First-principles data

When Nb₄C₃S (No. 156) is calculated with r2SCAN, the magnetization M is 0.00 μB per atom.

When Sc6RhTe2 (P-62m) is calculated with r2SCAN+rVV10 (remark: the magnetic order is undecided), the magnetization M is 0.11 μB per atom.

When TaWC2 (P63/mmc) is calculated with r2SCAN, the magnetization M is 0.00 μB per atom.

We ran r2SCAN on NbW (No. 67) and found that its magnetization M is 0.00 μB per atom.

We ran r2SCAN on Be₂TaN₃ (No. 164) and found that its magnetization M is 0.00 μB per atom.

We ran vdW-DF-cx on MoRuGe (No. 216) and found that its magnetization M is 0.00 μB per atom.

When Ti(SeO₃)₂ (No. 4) is calculated with PBEsol, the magnetization M is 0.00 μB per atom.

When ZrTiTe₂ (No. 164) is calculated with r2SCAN+rVV10, the magnetization M is 0.00 μB per atom.

We ran r2SCAN on Li₂Ba₂MoO₆ (No. 166) and found that its magnetization M is 0.00 μB per atom.

When NbMoO₅Cl (No. 8) is calculated with r2SCAN+rVV10, the magnetization M is 0.00 μB per atom.

We ran r2SCAN on lead selenate (PbSeO₄) (No. 88) and found that its magnetization M is 0.00 μB per atom.

When InTa(PO₄)₂ (No. 14) is calculated with r2SCAN, the magnetization M is 0.00 μB per atom.

We ran r2SCAN+rVV10 on Pb2ThSi2O8 (R-3m) and found that its magnetization M is 0.00 μB per atom.

We ran r2SCAN on Mg₃Pd₂AuH₃ (No. 47) and found that its magnetization M is 0.00 μB per atom.

When CsBr₂F (No. 129) is calculated with r2SCAN+rVV10, the magnetization M is 0.00 μB per atom.

We ran r2SCAN+rVV10 on Sr₃Cd₃Sb₄ (No. 220) and found that its magnetization M is 0.00 μB per atom.

When rock-salt terbium arsenide is calculated with r2SCAN (remark: 4f moments left out), the magnetization M is 0.00 μB per atom.

When silver indium sulfide (AgInS₂) (No. 166) is calculated with r2SCAN, the magnetization M is 0.00 μB per atom.

When BiTa₂Se₄ (No. 166) is calculated with r2SCAN+D4, the magnetization M is 0.00 μB per atom.

We ran HSE06+D3 on InAsTe₂ (No. 166) and found that its magnetization M is 0.00 μB per atom.

We ran PBE on Sc2RuIn (Fm-3m) and found that its magnetization M is 0.00 μB per atom.

When Ni₂IrZnN (No. 123) is calculated with r2SCAN, the magnetization M is 0.00 μB per atom.

We ran r2SCAN+D3 on Ba2OsH6 (Fm-3m) and found that its magnetization M is 0.00 μB per atom.

We ran r2SCAN on SrBePH (No. 156) and found that its magnetization M is 0.00 μB per atom.

We ran r2SCAN on KPdGe (No. 129) and found that its magnetization M is 0.00 μB per atom.

We ran HSE06+D3 on KGeAs (No. 160) and found that its magnetization M is 0.00 μB per atom.

We ran r2SCAN on Ti₃Au₂C₂ (No. 166) and found that its magnetization M is 0.00 μB per atom.

When ThBe₂H₃ (No. 164) is calculated with r2SCAN, the magnetization M is 0.00 μB per atom.

We ran r2SCAN+rVV10 on RbBiS₂ (No. 15) and found that its magnetization M is 0.00 μB per atom.

When CuInSnTe4 (I-4) is calculated with r2SCAN+rVV10, the magnetization M is 0.00 μB per atom.

We ran r2SCAN on Rb₂ScInO₄ (No. 51) and found that its magnetization M is 0.00 μB per atom.

When MnNbO4 (I41md) is calculated with r2SCAN+rVV10, the magnetization M is 0.67 μB per atom.